DFT results

amorphous In-Ga oxide (In:Ga = 2:1), In atom (bonded to 6 O; 3.74 Å from the defect) at interstitial H (charge -1; as H on metal; nearest metals Ga at 1.7 Å, In at 1.9 Å, Ga at 3.0 Å, In at 3.2 Å and In at 3.4 Å) | r²SCAN (remark: not checked against measurements; a learned potential made the glass; the structure isn't a minimum in HSE06; usually not the lowest form at this charge; without the cell's charged background, about 0.2 eV higher per unit of positive charge; with the core hole its sign may differ) | ΔEB(In 1s, initial state) with respect to the pristine-film In average: -0.03 eV | change in the atom's initial-state In 1s binding energy on introducing the defect: -0.18 eV
amorphous InZnO_x (In/Zn = 5/1), In atom (bonded to 5 O; 2.42 Å from the defect) at an O vacancy (charge +2; the missing O was bonded to 4 In; nearest metals In at 2.1 Å, In at 2.4 Å, In at 2.6 Å, In at 3.1 Å and In at 3.1 Å) | r²SCAN (remark: not checked against measurements; a learned potential made the glass; without the cell's charged background, about 0.2 eV higher per unit of positive charge; with the core hole its sign may differ) | ΔEB(In 1s, initial state) with respect to the pristine-film In average: 0.10 eV | change in the atom's initial-state In 1s binding energy on introducing the defect: 0.33 eV
amorphous oxide with a metal composition of In:Ga:Zn = 4:1:1, In atom (with a share of the trapped electrons; neighbours O at 2.16, 2.16, 2.21, 2.23 and 2.26 Å; nearest metal Ga at 2.93 Å; 3.87 Å from the defect) at interstitial H (charge -1; as a hydroxyl; nearest metals In at 2.4 Å, Ga at 2.5 Å, In at 2.5 Å, In at 2.6 Å and Zn at 2.7 Å) | r²SCAN (remark: not checked against measurements; a learned potential made the glass; it may ionize in a larger cell; metals trap two of the electrons, and in HSE06 such forms are almost never as stable as charge +1; includes a lasting rearrangement of the glass; without the cell's charged background, about 0.2 eV higher per unit of positive charge; with the core hole its sign may differ) | ΔEB(In 1s, initial state) with respect to the pristine-film In average: 0.06 eV | change in the atom's initial-state In 1s binding energy on introducing the defect: 0.28 eV
amorphous In2O3, In atom (bonded to 4 O; to 5 O without the defect; 3.16 Å from the defect) at interstitial H (charge -1; as H on metal; nearest metals In at 1.9 Å, In at 2.7 Å, In at 2.9 Å, In at 3.1 Å and In at 3.2 Å) | r²SCAN (remark: not checked against measurements; a learned potential made the glass; usually not the lowest form at this charge; without the cell's charged background, about 0.2 eV higher per unit of positive charge; with the core hole its sign may differ) | ΔEB(In 1s, initial state) with respect to the pristine-film In average: 0.17 eV | change in the atom's initial-state In 1s binding energy on introducing the defect: -0.06 eV